Compound	Space group	Case	Theory	Electronic DOS in a window of about ±0.4 eV centered on the Fermi energy [states/eV per atom]
NbTaPdS6	Cm	neutral H(i) defect, 27-atom supercell	r²SCAN+D3(BJ)	0.155